{"compound": "PF3 adsorbed on Mo(110) with an N precoverage of 4.6 nm⁻²", "system": "surface cell area 1.75 nm²", "method": "rev-vdW-DF2", "remark": "the search may have missed a lower arrangement of the layer", "sum of net atomic Bader charges over the adsorbate [e]": -0.29, "work function shift upon adsorption [eV]": 0.18, "maximum harmonic vibrational wavenumber of the adsorbate [cm⁻¹]": 787}
{"compound": "Ru(PhEt)(chd) adsorbed on Ru(0001) precovered with 5.0 H per nm²", "system": "1.59 nm² cell, PhEt: ethylbenzene, chd: 1,3-cyclohexadiene", "method": "rev-vdW-DF2", "remark": "the search may have missed a lower arrangement of the layer", "sum of net atomic Bader charges over the adsorbate [e]": -0.05, "work function shift upon adsorption [eV]": -1.30, "maximum harmonic vibrational wavenumber of the adsorbate [cm⁻¹]": 3082}
{"compound": "adsorbed TiF4 on bare Rh(111)", "system": "non-dissociative adsorption, θ = 1.01 nm⁻²", "method": "r²SCAN+rVV10", "adsorbate charge state from Bader charge analysis (net charge, electron gain negative) [e]": -0.49, "Δφ upon adsorption [eV]": 0.59}
{"compound": "atomic H adsorbed on α-cristobalite SiO2(101) with 4.9 Si-H per nm²", "system": "coverage 0.61 per nm²", "method": "r²SCAN+rVV10", "remark": "at best metastable, as a reacted form is lower in r2SCAN+rVV10", "adsorbate charge state from Bader charge analysis (net charge, electron gain negative) [e]": 0.01, "vacuum level shift ΔE_vac due to adsorption [eV]": 0.01, "modulus of the adsorbate's Hirshfeld-projected spin magnetic moment [μ_B]": 0.88}